Within DFT (r2SCAN), CoSn2 (space group I4/mcm) is found to have an out-of-plane (c-axis) ρλ product of 19.86 10⁻¹⁶ Ω m².
Within HISS, AlLaCa2N (space group P4/mmm) is found to have a minimum optical phonon frequency ω_min at the Γ point (imaginary modes negative) of 66.72 cm-1.
Sc3AsS2Se4 (space group Cm) (+2.25% uniaxial strain along [010], other dimensions held) was studied in MS-PBEl, where its calculated bandgap equals 1.10 eV.
RhPt (space group Pm-3m) was studied in DFT (LDA), where its cell volume per atom equals 14.3 Å3/atom.